Simulation summary

Calculations on the (110) tetragonal AlMgRh2 surface in P4/mmm, no. 123 (10.6 Å slab) with vdW-DF3-opt1 yield a density of electronic states g(E) within roughly 0.2 eV on either side of the Fermi level of 0.401 states/eV per atom. With r2SCAN+D3(BJ)-ATM, we obtain for the (100) orthorhombic dititanium carbide surface in Pnma, no. 62 (14.9 Å slab) a density of electronic states g(E) within roughly 0.2 eV on either side of the Fermi level of 0.746 states/eV per atom. Calculations on tetragonal AuHf4Ir in P4/mmm, no. 123 with r²SCAN yield a density of electronic states g(E) within roughly 0.2 eV on either side of the Fermi level of 0.492 states/eV per atom. With GGA-PBEsol, we obtain for the (001) monoclinic Ag3Au2Pd2 surface in C2/m, no. 12 (12.5 Å slab) a density of electronic states g(E) within roughly 0.2 eV on either side of the Fermi level of 0.292 states/eV per atom. With r2SCAN+SOC, we obtain for the (100) tetragonal Au2LaZn2 surface in I4/mmm, no. 139 (4.1 Å slab) (remark: doubtful) a density of electronic states g(E) within roughly 0.2 eV on either side of the Fermi level of 0.686 states/eV per atom. With HSE06, we obtain for the (100) tetragonal AgAlRuTi surface in I-4m2, no. 119 (7.5 Å slab) a density of electronic states g(E) within roughly 0.2 eV on either side of the Fermi level of 0.386 states/eV per atom. With LDA, we obtain for the (0001) hexagonal Ca3Mg4 surface in P6_3/m, no. 176 (5.4 Å slab) (remark: doubtful) a density of electronic states g(E) within roughly 0.2 eV on either side of the Fermi level of 1.092 states/eV per atom. With r²SCAN, we obtain for the (010) orthorhombic Au3InMg2Y3 surface in Amm2, no. 38 (19.5 Å slab) a density of electronic states g(E) within roughly 0.2 eV on either side of the Fermi level of 0.758 states/eV per atom.